[r²SCAN] monoclinic gold(II) sulfate in #15: effective mass of electrons = 17.00 m0